Simulation summary

At the PBEsol on HSE06 geometries level, a gallium monovacancy in wurtzite GaN (P63mc) (charge -2, spin 1/2, about Cs symmetry, nucleus: N with 3 Ga at 1.92 to 1.93 Å, with the most spin) shows a ¹⁴N isotropic hyperfine coupling constant of 22.3 MHz, an axial part b of the ¹⁴N hyperfine interaction (A∥ = a_iso + 2b) of 26.4 MHz, a quadrupolar coupling constant C_Q for nitrogen-14 of 1.80 MHz and a Voronoi spin population of the atom of 0.583 electrons. At the rev-vdW-DF2 level, the band of the bend of OH bonded to Si (the 3rd highest in wavenumber of 3 such; one mode per cell) at the reacting site after the step O-SiH2I* + H2O → O-SiH2(OH)* + HI (earlier: SiH2I2 binds at O-H and loses I as HI) on α-cristobalite SiO2(101) with 4.9 single silanols per nm² (1.6 nm² cell) (remark: such values missed their lab check in r2SCAN+rVV10; the product may have lower forms) shows a harmonic frequency of 906 1/cm. According to HSE06, an O vacancy with one extra F atom near the interface between (001)-oriented bixbyite In2O3 and an amorphous Al2O3 overlayer (a-Al2O3 side of interface 1, d = 0.1 Å) (remark: one site in one model) has a total spin magnetisation in charge state +1 of 0.00 μ_B, a distance from the F atom to its nearest bonded neighbor, Al, in the +1 charge state of 1.786 angstrom and an IAO charge on the fluorine atom (q = +1) of -0.49 e. According to r2SCAN+rVV10, an inhibitor layer of dichlorodimethylsilane (bound by SiMe2Cl2 + H* → SiC2H6Cl* + HCl) on amorphous Al2O3 with 7.2 OH per nm² (1.11 nm² cell, 0.9 molecules per nm²) (remark: one patch of a glass that a learned potential made; the slab has a lower form) has a mean Si–O bond distance between adsorbate and surface of 1.60 angstrom, a mean fragment charge (Bader) for the largest adsorbed piece of a molecule of 0.83 e and a change in surface dipole moment per simulation cell from the uninhibited surface (positive when its positive end faces outward) of -0.13 e Å. According to r2SCAN+rVV10, Pca2₁ HfO2 with 3.12% Be on cation sites, compensated by vacancies on 1.56% of O sites (fully relaxed, one Hf31BeO63 SQS, uniform shift-across (SA) switching path through Pbcm, O passing through the cation planes) (remark: not checked against measurements) has a polarization reversal barrier of 168.8 meV per formula unit, an energy difference between the reversed and initial states at fixed dopant positions of 14.1 meV per formula unit and a spontaneous polarization P_s (half the switched charge along c) of 70.3 μC/cm². According to r2SCAN-D4/SMD//B3LYP-D4, the Si-N cleavage reaction in silicon nitride wet etching by aqueous OH⁻ (model cluster Si(NHSiH3)2F-NHSiH3) (3 additional explicit water molecules, 1 M etchant, associative mechanism) (remark: this method missed its lab check) has a free energy of the pre-reaction complex with respect to the isolated reactants at 25 °C of 25.2 kJ mol⁻¹, a first transition-state free energy with respect to infinitely separated reactants (silicon–oxygen bond formation and hydrogen transfer, 25 °C) of 46.4 kJ mol⁻¹, a relative Gibbs energy of intermediate 1 (adduct, 25 °C, separated reactants = 0) of -16.5 kJ mol⁻¹, a relative Gibbs energy of the adduct INT2 (25 °C, separated reactants as zero) of 12.1 kJ mol⁻¹, a Gibbs free energy of TS3 (Si-N bond cleavage and H transfer) relative to the separated reactants at 25 °C of 10.4 kJ mol⁻¹ and a Gibbs free energy change from the separated reactants to the product complex at 25 °C of -39.0 kJ mol⁻¹. According to r2SCAN+rVV10//rev-vdW-DF2, CH3CHO(ads) on Ir(211) (remark: the same calculation in rev-vdW-DF2 missed its lab check) has a chemisorption or physisorption energy (negative if bound) of -1.92 eV and a formation energy relative to CH4(g), H2O(g) and H2(g) of 0.95 eV. According to RPBE//rev-vdW-DF2, the reaction Me-amd* → CH3NC(CH3)NCH2* + H* on Ni-terminated δ-Ni2Si(100) (axes b < a < c) (Me-amd: N,N'-dimethylacetamidinate) has an activation energy from the adsorbed reactant of 0.94 eV. At the r2SCAN+rVV10 level, La/Nb co-substituted Pca2₁ HfO2 (La on 6.25% of cation sites, Nb on 6.25% of cation sites) ((001)-oriented film at 0% biaxial strain, single Hf28La2Nb2O64 special quasirandom structure) shows a mean BEC of La of 4.34 e, a mean BEC of Hf of 5.24 e, a mean BEC of Nb of 6.17 e and a mean BEC of O of -2.62 e. According to LAK + Landauer transport, the Σ3 (55-1)/(117)[1-10] asymmetric tilt grain boundary in fluorite CoSi2 (remark: the same calculation in r2SCAN missed its lab check on pure metals' clean boundaries; may depend on the cell's size) has an area-normalized resistance of 1.80 fΩ m², a mean electron reflectivity seen from the (55-1) grain of 59.1 %, a mean electron reflectivity seen from the (117) grain of 58.4 % and a conductance per area from the Landauer formula of 0.3259 ×10¹⁵ S/m². At the r2SCAN level, an interstitial O2 molecule in a-InGaZnO of composition In:Ga:Zn = 1:3:6 (void-adjacent site whose q = 0 configuration is triplet O2 with neither O metal-bound) (remark: a learned potential made the glass; not checked against measurements, and a related check on crystals missed; one site in one model) shows a U_eff of -0.08 eV. According to transition-state theory on rev-vdW-DF2//r2SCAN+rVV10, the etch step Cl2(g) → Cl (on a further Si) + Cl (on the site's own Si and its neighbour Si), with the surface's Si-Si parted (the first reaction of Cl2 near the Si-H end group's bond of (*Si)2(*SiH)SiH) on Si(100)-(2×1) surface with every surface dimer terminated by one H per atom (1.18 nm² surface cell) (remark: r2SCAN+rVV10 missed its lab check on barriers; another bond may react more easily) has a log10 of the rate in s⁻¹ at which a free site reacts over the barrier with the gas at 1 Torr, 25 °C of 2.4, a log10 of the rate in s⁻¹ at which a free site reacts over the barrier with the gas at 1 Torr, 250 °C of 2.6, a log10 of the rate in s⁻¹ at which a free site reacts over the barrier with the gas at 1 Torr, 600 °C of 2.9, a lg(k/s⁻¹) at 25 °C, reactant already adsorbed of 7.8, a lg(k/s⁻¹) at 250 °C, reactant already adsorbed of 9.8 and a lg(k/s⁻¹) at 600 °C, reactant already adsorbed of 10.9.